Calculated properties

Formula & Symmetry & System & Method & Remark & Ionization potential [eV] & experiment \\
\hline
tetragonal ordered HgSe₀.₅Te₀.₅ & I4̄2d, No. 122 & (110) surface plane, 6.7 Å slab & HSE06 hybrid DFT & - & 5.5 & - \\
rhombohedral Cs₄BeP₂ & R3̄m, No. 166 & (112̄0) surface plane, 14.9 Å slab & r2SCAN meta-GGA & - & 2.2 & - \\
tetragonal MgCdZn₂O₄ & I4̄m2, No. 119 & (100) surface plane, 8.8 Å slab & HSEsol & - & 5.4 & - \\
Al2S3 & C2/m & (100) surface, 22.3 Å film & HSE06 hybrid DFT & - & 6.9 & - \\
PtTe₂ (platinum ditelluride) & - & sheet & r2SCAN meta-GGA & - & 4.9 & - \\
orthorhombic Cs₂TlSb & Imm2, No. 44 & (010) surface plane, 9.4 Å slab & HSE06 hybrid DFT & - & 2.1 & - \\
orthorhombic Rb₂PdO₂ & Immm, No. 71 & (010) surface plane, 9.2 Å slab & r2SCAN meta-GGA & - & 3.0 & - \\
orthorhombic KLiO & Cmce, No. 64 & (110) surface plane, 12.8 Å slab & r2SCAN+D4 & - & 2.9 & - \\
monoclinic Ga₂AlAs₃ & Cc, No. 9 & (010) surface plane, 10.4 Å slab & GGA-PBEsol & - & 5.1 & - \\
alpha-cristobalite silicon(IV) oxide & P4₁2₁2, No. 92 & (001) surface plane, 10.6 Å slab & GGA-PBEsol & - & 8.1 & SiO2 (amorphous): ionisation energy 9.4 eV \\
monoclinic LaAuO₃ & P2₁/m, No. 11 & (100) surface plane, 7.6 Å slab & HSE06 hybrid DFT & - & 5.2 & - \\
Mo3S5Te & - & sheet & HSEsol & doubtful & 5.7 & - \\
monoclinic ZrTeS₄ & C2/m, No. 12 & sheet, 5-layer-thick film & MS-B86bl & - & 5.8 & - \\
rhombohedral NaF₃ & R3̄m, No. 166 & (112̄0) surface plane, 7.4 Å slab & r2SCAN meta-GGA & - & 8.5 & - \\
orthorhombic Sr₂ZnPAs & Cmc2₁, No. 36 & (110) surface plane, 4.1 Å slab & HSE06 hybrid DFT & - & 3.5 & - \\
Cs3K2AuAs2 & - & (11-20) film, about 9 Å thick (on the ordered crystal's own axes), with Ag for the outermost Au & HISS+SOC & - & 2.6 & - \\